Simulation summary

| formula | space group | theory | formation energy from the elements [eV atom⁻¹] |
|---|---|---|---|
| Tb$_3$V intermetallic | Pnma, orthorhombic | DFT (r2SCAN) | 0.15 |
| manganese gallium tin silicide Mn$_2$Ga$_2$Sn$_3$Si$_2$ | I4/mmm, tetragonal | DFT (r2SCAN) | -0.02 |